First-principles data

| formula | functional | remark | migration barrier of the Ge_Au–V_Au complex in the [1-10] direction [eV] | migration barrier of the Ge_Au–V_Au complex in the [11-4] direction [eV] | Ge interstitial/interstitialcy migration energy, [1-10] direction [eV] |
|---|---|---|---|---|---|
| diffusion of Ge along the Σ9 (221)[1-10] symmetric tilt grain boundary of fcc Au | r²SCAN | this method missed its lab check | 0.25 | 0.40 | 0.36 |